First-principles data

crystal	space group	method	B0 [GPa]	measured
Nb5As4	I4/m	r2SCAN	116	-
Ge2 Pt5	C2/c, #15	r2SCAN	193	-
Hg1 Te1	F-43m, #216	PBEsol	42	bulk modulus 42.3 GPa (zincblende)
Ga8 Rh4 Zr3	Fm-3m, #225	r2SCAN	155	-
L12 TaIr3	Pm-3m	r2SCAN	351	-
F6 K2 Mg1 Ni1	P4/mmm, #123	r2SCAN+U	82	-
IrHgIn3	Pm-3m	r2SCAN	67	-
Rh2 Sc5	P63/mmc, #194	r2SCAN	93	-
Fe2 Ga1 Si1	P4/mmm, #123	r2SCAN	235	-
Gd8Lu7YO24	P-1	r2SCAN	158	-
Ga6 Zr5	Cmmm, #65	r2SCAN	121	-
C1 Sc2	P-3m1, #164	r2SCAN	82	-